Simulation summary

formula & case & functional & remark & result \\
\hline
α-cristobalite SiO2(101) surface with 4.9 single silanol groups/nm² & reaction Zr-O-H* + SiMe3(NMe2) → Zr-O-SiMe3* + HNMe2 (next cycle's ligand exchange; following O-H* + ZrCl4 → O-ZrCl3* + HCl and then O-ZrCl3* + H2O → O-ZrCl2(OH)* + HCl and then O-ZrCl2(OH)* + H2O → O-ZrCl(OH)2* + HCl and then O-ZrCl(OH)2* + H2O → O-Zr(OH)3* + HCl; the grafted Zr is bonded to one O and one OH of the surface), calculated in a cell of 1.63 square nanometers & HSE06-D3(BJ)//r2SCAN+rVV10 & - & calculated thin-slab E_g including surface states prior to reaction 7.47 eV; slab HOMO energy vs. vacuum before reaction -8.60 eV; vacuum-aligned lowest empty level of the slab before the surface reaction -1.13 eV; calculated band gap of the thin slab after the reaction step (surface states included, any gas-phase product removed) 6.53 eV; highest occupied orbital energy E_HOMO of the reacted slab (vacuum level at zero, any gaseous product desorbed) -7.70 eV; slab LUMO energy relative to vacuum after the reaction step (any gaseous product removed) -1.17 eV \\
ScF3(100) at its fivefold site & ligand transfer F* + SOCl2 → Cl* + SOFCl, which hands Cl to a top Sc atom (originally bonded to 5 F), 1.62 nm² cell & transition-state theory on HSE06-D3(BJ)//r2SCAN+rVV10 & r2SCAN+rVV10 missed its lab check on barriers; a lower path may exist; the products lie above the transition state & log10 of the rate of passing over the activation barrier in s⁻¹ per available site, gas reactant at 1 Torr, 250 °C 0.9; log10 of the rate of passing over the activation barrier in s⁻¹ per available site, gas reactant at 1 Torr, 350 °C 0.8; log10(k/s⁻¹) from the adsorbed state at 150 °C -0.1; log10(k/s⁻¹) from the adsorbed state at 250 °C 2.3; log10(k/s⁻¹) from the adsorbed state at 350 °C 3.9 \\